Computed values

Q: What does PBEsol give for Li4SrGe3 [#123] (lattice fixed to that of SrMg4Ge3)?
A: The density of states within about 0.2 eV of the Fermi energy is 0.494 states/eV per atom.

Task: estimate the PBEsol result for GaNiSe2 [#115].
Answer: density of states within about 0.2 eV of the Fermi energy 0.643 states/eV per atom, average electron speed at the Fermi level 3.095 10⁵ m/s, G_Hill 23.90 GPa, Young's modulus (Voigt–Reuss–Hill average) 64.86 GPa, single-crystal elastic constant C11 99.34 GPa and single-crystal elastic constant C12 55.21 GPa

Task: estimate the r2SCAN result for WAs [Pnma] (on the lattice of WP).
Answer: density of states within about 0.2 eV of the Fermi energy 0.334 states/eV per atom, G_Hill 137.3 GPa, Young's modulus (Voigt–Reuss–Hill average) 361.8 GPa, polycrystalline Poisson's ratio ν (Hill average) 0.318, longitudinal sound velocity vl (polycrystalline) 5.898 km/s and transverse sound velocity vt of the polycrystalline aggregate 3.048 km/s

Q: What does WC give for Sn4CuAu2 [#12] (under 1 GPa)?
A: The density of states within about 0.2 eV of the Fermi energy is 0.331 states/eV per atom.

Q: What does r2SCAN give for W5Ti4 [#139] (+1.2% [100] uniaxial strain)?
A: The density of states within about 0.2 eV of the Fermi energy is 1.168 states/eV per atom, the elastic strain energy is 1.245 meV atom⁻¹ and the σ (uniaxial, tension positive) is 2.222 GPa.

Q: What does M11-L give for MoNb [#166]?
A: The density of states within about 0.2 eV of the Fermi energy is 0.846 states/eV per atom and the average electron speed at the Fermi level is 5.808 10⁵ m/s.

Task: estimate the mBEEF result for SbOBr2I [#12].
Answer: density of states within about 0.2 eV of the Fermi energy 0.325 states/eV per atom

Q: What does LDA give for AlTa4 [#69]?
A: The density of states within about 0.2 eV of the Fermi energy is 1.120 states/eV per atom.